Computed values

copper in Fm3̄m, interstitial-interstitial B–N complex, 108-atom host supercell, solutes separated by 2.87 Å, 2 host atoms adjacent to both, 6 copper atoms around B and 6 around N; DFT-r2SCAN; relaxation volume difference ΔΩ_rel (pair minus sum of isolated defects) 0.3 Å3; maximum host-atom displacement 0.28 Å; partial charge on boron from Bader analysis -0.23 e; shortest B-Cu interatomic distance 1.90 Å; partial charge on nitrogen from Bader analysis -1.19 e; shortest N-Cu interatomic distance 1.89 Å